First-principles data

| Crystal | Symmetry | System | Method | Remark | Mean electron effective mass [electron masses] |
|---|---|---|---|---|---|
| LiAg3O2 | Ibam | +1.12% shear strain between [010] and [001] | PBEsol | - | 1.69 |
| Be<sub>2</sub>Zn<sub>3</sub>S<sub>4</sub>Se | R3m | uniaxial [11-20] strain of +0.8% | PBEsol | - | 0.22 |
| CdZnSn4O10 | Amm2 | - | r2SCAN | - | 0.23 |
| LiAgCl2 | P3m1 | - | PBE | - | 0.42 |
| WTeO<sub>6</sub> | P2<sub>1</sub> | - | PBE | - | 0.56 |
| scandium orthotantalate | Cmmm | in the YTaO<sub>4</sub> lattice | PBE | doubtful | 0.96 |
| PbSi<sub>2</sub>N<sub>4</sub> | Cc | - | SCAN | - | 0.25 |
| In<sub>2</sub>GaAlP<sub>4</sub> | P3m1 | - | PBE | - | 0.11 |
| SnCd<sub>2</sub>F<sub>6</sub> | Cmmm | - | PBE | doubtful | 0.63 |
| MgGeO<sub>2</sub> | Cmc2<sub>1</sub> | - | rev-vdW-DF2 | - | 0.42 |
| Ge3SnO8 | P2/m | - | r2SCAN | - | 0.24 |
| Si2N2O | Cmc21 | +2% biaxial strain in the (100) plane | PBEsol | - | 0.45 |
| HfSiC2 | P3m1 | - | PBE | - | 0.76 |
| GeSi<sub>4</sub>C<sub>5</sub> | I-4m2 | uniaxial [110] strain of +1.2% | r²SCAN+D3(BJ) | doubtful | 0.30 |
| Mg2PCl | R3m | - | vdW-DF-cx | doubtful: the gap is so narrow that the bands may be inverted | 0.18 |
| zinc blende aluminum monophosphide | - | +2.25% [110]/[001] shear strain | r2SCAN | doubtful | 0.32 |